compound & system & method & Ge–H distance of the newly created bond at the product geometry [angstrom] \\
\hline
Ge(111), with one H on each top Ge atom & etch step (*Ge)GeBr3 + HCl(g) → *GeH + GeBr3Cl(g) (HCl breaking the last Ge-Ge back bond), 1.25 nm² cell & r²SCAN+rVV10 & 1.54 \\